First-principles data

[HSE06] Au2SbTe [P-6m2, hexagonal], lattice fixed to that of Cu2SbTe (remark: doubtful): mean Fermi velocity = 11.77 10⁵ m/s
[LDA] TiNbRu2 [Fm-3m, cubic]: mean Fermi velocity = 3.269 10⁵ m/s, shear modulus (Hill average) = 72.87 GPa, Young's modulus (Hill average) = 199.8 GPa, elastic constant C11 = 335.3 GPa, elastic constant C12 = 220.2 GPa, elastic constant C44 = 85.32 GPa
[SG4] ZnSbAs2 [Cm, monoclinic] (remark: doubtful): mean Fermi velocity = 7.440 10⁵ m/s
[rSCAN] ScTiNbAu [P4mm, tetragonal] (remark: doubtful): mean Fermi velocity = 3.129 10⁵ m/s
[PBEsol] Hf2PdIr [Fm-3m] (remark: doubtful): mean Fermi velocity = 5.048 10⁵ m/s
[LDA] ZrPb [Cmcm, orthorhombic] (remark: doubtful): mean Fermi velocity = 3.307 10⁵ m/s
[LAK] HfSi [Cmcm, orthorhombic] (remark: doubtful): mean Fermi velocity = 5.518 10⁵ m/s
[HSE06] Ba3Ca [Fm-3m], on the lattice of Ba3Sr (remark: doubtful): mean Fermi velocity = 2.641 10⁵ m/s